{"formula": "gold (Au)", "sg": "Fm-3m", "case": "vacant Au site at the coherent twin boundary lying on the (111) plane, referenced to the corresponding site in the bulk crystal", "xc": "RPBE on rescaled r²SCAN geometries (VASP)", "remark": "not checked against measurements", "site energy ΔE in a hexagonal (ABA) stacking environment, 0.0 Å from the central plane of the planar defect [eV]": 0.029, "relative energy of the site with local cubic stacking at a distance of 2.4 Å from the middle of the fault [eV]": 0.014}